According to PBE0, the vacancy–Ti complex (VHf–TiHf) in orthorhombic HfO2 (#29) (remark: the host may rearrange around Ti_Hf–v_Hf(0); Ti_Hf–v_Hf can rearrange into a lower defect; v_Hf(0) can rearrange into a lower defect; the host may rearrange around v_Hf(0); v_Hf can rearrange into a lower defect) has an Eb for Ti_{Hf} (q = 0) + v_{Hf} (q = 0) -> (Ti_{Hf}–v_{Hf}) (q = 0) (positive if bound) of 0.52 eV.
At the HSE06 hybrid DFT level, N on O's site next to Ta on Sn's site in rutile SnO2 (P42/mnm) (remark: N_O–Ta_Sn(+6) may not be converged; the host may rearrange around N_O–Ta_Sn(+6); N_O(+5) can rearrange into a lower defect; N_O(+5) may not be converged; the host may rearrange around N_O(+5)) shows an Eb for N_{O} (q = +5) + Ta_{Sn} (q = +1) -> (N_{O}–Ta_{Sn}) (q = +6) (positive if bound) of -0.51 eV.
According to HSE06 hybrid DFT, the vacancy–As complex (VB–AsB) in cubic BAs (#216) has an Eb for As_{B} (q = +2) + v_{B} (q = -1) -> (As_{B}–v_{B}) (q = +1) (positive if bound) of 1.49 eV, an Eb for As_{B} (q = +1) + v_{B} (q = -1) -> (As_{B}–v_{B}) (q = 0) (positive if bound) of 2.03 eV and an Eb for As_{B} (q = +1) + v_{B} (q = -2) -> (As_{B}–v_{B}) (q = -1) (positive if bound) of 2.42 eV.
According to r2SCAN meta-GGA, Ca on Ga's site next to interstitial Li in wurtzite GaN (P63mc) has an Eb for Ca_{Ga} (q = 0) + Li_{i} (q = +1) -> (Ca_{Ga}–Li_{i}) (q = +1) (positive if bound) of 0.26 eV and an Eb for Ca_{Ga} (q = -1) + Li_{i} (q = +1) -> (Ca_{Ga}–Li_{i}) (q = 0) (positive if bound) of 0.50 eV.
According to PBE0, the vacancy–Zr complex (VO–ZrIn) in bixbyite In2O3 (#206) has an Eb for Zr_{In} (q = +1) + v_{O} (q = +2) -> (Zr_{In}–v_{O}) (q = +3) (positive if bound) of -1.00 eV and an Eb for Zr_{In} (q = +1) + v_{O} (q = +1) -> (Zr_{In}–v_{O}) (q = +2) (positive if bound) of -0.80 eV.
According to HSE06 hybrid DFT, the vacancy–O complex (VAs–OAs) in GaAs (remark: the host may rearrange around O_As–v_As(0); O_As–v_As can rearrange into a lower defect; v_As can rearrange into a lower defect) has an Eb for O_{As} (q = +1) + v_{As} (q = -1) -> (O_{As}–v_{As}) (q = 0) (positive if bound) of 1.12 eV.
At the r2SCAN meta-GGA level, the H–Y complex (H_{i}–Y_{Ca}) in cubic CaF2 (#225) shows an Eb for Y_{Ca} (q = +1) + H_{i} (q = -1) -> (Y_{Ca}–H_{i}) (q = 0) (positive if bound) of 0.73 eV.
At the PBE0 level, the vacancy–N complex (VO–NO) in monoclinic InGaZnO4 (#10) (an ordered alloy) shows an Eb for N_{O} (q = 0) + v_{O} (q = +2) -> (N_{O}–v_{O}) (q = +2) (positive if bound) of -0.05 eV, an Eb for N_{O} (q = -1) + v_{O} (q = +2) -> (N_{O}–v_{O}) (q = +1) (positive if bound) of 1.05 eV and an Eb for N_{O} (q = -1) + v_{O} (q = 0) -> (N_{O}–v_{O}) (q = -1) (positive if bound) of 0.36 eV.
At the HSE06 hybrid DFT level, B on Si's site next to interstitial H in HfSiO4 (I41/amd) shows an Eb for B_{Si} (q = 0) + H_{i} (q = +1) -> (B_{Si}–H_{i}) (q = +1) (positive if bound) of 0.69 eV, an Eb for B_{Si} (q = -1) + H_{i} (q = +1) -> (B_{Si}–H_{i}) (q = 0) (positive if bound) of 1.25 eV and an Eb for B_{Si} (q = -1) + H_{i} (q = -1) -> (B_{Si}–H_{i}) (q = -2) (positive if bound) of -0.79 eV.
According to r2SCAN meta-GGA, the Hf–C complex (HfAl–CAl) in α-Al2O3 (#167) (remark: C_Al–Hf_Al(-4) can rearrange into a lower defect; C_Al–Hf_Al(-4) has rearranged away from the named sites; the host may rearrange around C_Al–Hf_Al(-4); C_Al–Hf_Al(-4) may not be converged; the host may rearrange around C_Al(-3)) has an Eb for C_{Al} (q = -3) + Hf_{Al} (q = -1) -> (C_{Al}–Hf_{Al}) (q = -4) (positive if bound) of 4.04 eV.
According to HSE06 hybrid DFT, Bi on Ge's site next to a vacancy of Ge in diamond-cubic Ge (Fd-3m) has an Eb for p-type limit, EF = Ev (positive if bound) of 1.31 eV, an Eb for EF = Ev + Eg/2 (positive if bound) of 1.63 eV, an Eb for n-type limit, EF = Ec (positive if bound) of 1.99 eV and an Eb for neutral pair from neutral constituents (positive if bound) of 2.06 eV.
According to HSE06 hybrid DFT, Cd on In's site next to Sn on In's site in zinc-blende InP (F-43m) has an Eb for p-type limit, EF = Ev (positive if bound) of 0.31 eV, an Eb for EF = Ev + Eg/2 (positive if bound) of 0.31 eV, an Eb for n-type limit, EF = Ec (positive if bound) of 0.31 eV and an Eb for neutral pair from neutral constituents (positive if bound) of 1.66 eV.
At the r2SCAN meta-GGA level, Si on Y's site next to a vacancy of O in cubic Y2O3 (Ia-3) (remark: some electrons of Si_Y(-2) may be the host's own) shows an Eb for Si_{Y} (q = -2) + v_{O} (q = -1) -> (Si_{Y}–v_{O}) (q = -3) (positive if bound) of 1.57 eV.
According to HSE06 hybrid DFT, the H–N complex (H_{i}–N_{O}) in ZnO (remark: N_O–H_i(+4) may not be converged; the host may rearrange around N_O(+3)) has an Eb for p-type limit, EF = Ev (positive if bound) of -1.03 eV.
According to HSE06 hybrid DFT, the Hf–Ca complex (HfAl–CaAl) in AlN has an Eb for Ca_{Al} (q = +1) + Hf_{Al} (q = +1) -> (Ca_{Al}–Hf_{Al}) (q = +2) (positive if bound) of -0.09 eV, an Eb for Ca_{Al} (q = 0) + Hf_{Al} (q = +1) -> (Ca_{Al}–Hf_{Al}) (q = +1) (positive if bound) of 0.21 eV, an Eb for Ca_{Al} (q = -1) + Hf_{Al} (q = +1) -> (Ca_{Al}–Hf_{Al}) (q = 0) (positive if bound) of 0.61 eV and an Eb for Ca_{Al} (q = -1) + Hf_{Al} (q = 0) -> (Ca_{Al}–Hf_{Al}) (q = -1) (positive if bound) of 0.21 eV.
At the r2SCAN meta-GGA level, P on Si's site next to Si on N's site in beta-Si3N4 (P63/m) (remark: P_Si–Si_N(-1) can rearrange into a lower defect; P_Si–Si_N can rearrange into a lower defect) shows an Eb for P_{Si} (q = 0) + Si_{N} (q = -1) -> (P_{Si}–Si_{N}) (q = -1) (positive if bound) of 5.10 eV.
At the PBE0 level, the Mg–Al complex (MgZr–AlZr) in monoclinic ZrO2 (#14) shows an Eb for Al_{Zr} (q = -1) + Mg_{Zr} (q = -2) -> (Al_{Zr}–Mg_{Zr}) (q = -3) (positive if bound) of -0.12 eV.
At the HSE06 hybrid DFT level, the Si–F complex (SiGe–FO) in alpha-quartz GeO2 (#152) (remark: F_O–Si_Ge(-1) has rearranged away from the named sites) shows an Eb for n-type limit, EF = Ec (positive if bound) of -0.34 eV.
At the PBE0 level, Sn on Ga's site next to interstitial O in β-Ga2O3 (C2/m) (remark: Sn_Ga–O_i(+1) is lower with its parts further apart) shows an Eb for Sn_{Ga} (q = +1) + O_{i} (q = 0) -> (Sn_{Ga}–O_{i}) (q = +1) (positive if bound) of -0.09 eV.
At the HSE06 hybrid DFT level, the N–Mg complex (NO–MgSi) in low quartz (SiO2) (remark: Mg_Si–N_O can rearrange into a lower defect; the host may rearrange around Mg_Si(+1); a lower state of Mg_Si(+1) may be missing) shows an Eb for Mg_{Si} (q = +1) + N_{O} (q = +1) -> (Mg_{Si}–N_{O}) (q = +2) (positive if bound) of 4.66 eV.
According to r2SCAN meta-GGA, interstitial H next to interstitial H in alpha-SnO (P4/nmm) has an Eb for H_{i} (q = +1) + H_{i} (q = +1) -> (H_{i}–H_{i}) (q = +2) (positive if bound) of 0.15 eV.
According to r2SCAN meta-GGA, the C–P complex (C_{i}–P_{Si}) in 4H-SiC has an Eb for P_{Si} (q = +1) + C_{i} (q = +2) -> (P_{Si}–C_{i}) (q = +3) (positive if bound) of -1.15 eV, an Eb for P_{Si} (q = +1) + C_{i} (q = +1) -> (P_{Si}–C_{i}) (q = +2) (positive if bound) of -0.37 eV, an Eb for P_{Si} (q = +1) + C_{i} (q = 0) -> (P_{Si}–C_{i}) (q = +1) (positive if bound) of 0.42 eV, an Eb for P_{Si} (q = +1) + C_{i} (q = -1) -> (P_{Si}–C_{i}) (q = 0) (positive if bound) of 1.33 eV and an Eb for P_{Si} (q = +1) + C_{i} (q = -2) -> (P_{Si}–C_{i}) (q = -1) (positive if bound) of 2.04 eV.
According to HSE06 hybrid DFT, F on O's site next to Zr on La's site in hexagonal La2O3 (P-3m1) (remark: a level of F_O–Zr_La(-2) may be missing) has an Eb for n-type limit, EF = Ec (positive if bound) of 0.45 eV.
At the PBE0 level, the H–vacancy complex (H_{i}–v_{O}) in monoclinic ordered Hf0.5Zr0.5O2 (#7) (an ordered alloy) (remark: the atom fills the vacancy) shows an Eb for v_{O} (q = 0) + H_{i} (q = +1) -> (v_{O}–H_{i}) (q = +1) (positive if bound) of 2.56 eV.